reaction cyclo[C(C(C)2)CHCHC(CH2)CHCH]* → cyclo[C(CC)CHCHC(CH2)CHCH]* + C* on Ru(0001) / harmonic transition-state theory on RPBE//rev-vdW-DF2 / log10(kf/s⁻¹) at 200 °C 2.1 / log10(kf/s⁻¹) at 300 °C 4.1 / log10(kf/s⁻¹) at 400 °C 5.6 / log10 of the reverse rate coefficient in s⁻¹ per surface site at 300 °C, for unit coverages of the reacting species 3.0